1. copper dialuminide (CuAl2) [I4/mcm], freestanding nanowire (growth direction [001], diameter 0.83 nm), 18 atoms per repeat, as Al12Cu6: RPBE on rescaled r2SCAN geometries density of states at the Fermi level 0.369 states/(eV atom)
2. scandium trialuminide (Al3Sc) [Pm-3m], atomic site-swapping disorder, long-range order parameter 0.49, where 1 is ordered and 0 random: r2SCAN on PBEsol geometries density of states at the Fermi level 0.51 states/(eV atom), energy above the perfect crystal 0.235 eV/atom
3. elemental rhodium (Rh) [Fm-3m], suspended (100)-oriented film, 2.28 nm in thickness,, 12 atomic layers: PBEsol on rescaled r2SCAN geometries density of states at the Fermi level 1.41 states/(eV atom)
4. amorphous-phase Pt2Si, melt-quenched: r2SCAN on PBEsol geometries (remark: even the perfect host changes shape in PBEsol, so it may not keep this structure; a learned potential made the glass) density of states at the Fermi level 0.32 states/(eV atom), energy above the I4/mmm crystal 0.216 eV/atom